Simulation summary

We ran r2SCAN+rVV10 on the reaction N-H* + YCp3 → N-Y(C5H5)2* + CpH (first ligand exchange) on (0001) face of β-Si3N4 bearing 6.0 NH2 and 6.0 NH per 100 Å² (1.50 nm² cell) and found that its zero-point vibrational energy (ZPVE) correction to the barrier from the adsorbed state is -0.13 eV, its zero-point energy correction to the transition-state energy relative to the separated reactants is -0.11 eV, its zero-point correction to the adsorption energy of the unreacted molecule is 0.01 eV and its ΔE_ZPE of reaction, separated products minus separated reactants is -0.07 eV. We ran DFT-PBEsol on the C adatom on the (110) surface of NiAl (space group Pm-3m, #221) (unreconstructed, with the step along [1-11], on the vicinal (5 4 -1) surface with terraces 10.5 Å wide, one C per 9.9 Å of step, with C at the step, bonded to 1 Ni of the step's foot, 1 Al of the step's edge, 1 Al of the terrace and 1 Al of the step's foot) (remark: not checked against measurements; on a coarse k-mesh; may be a saddle) and found that its relative energy ΔE with respect to the preferred site at the step is 0.52 eV.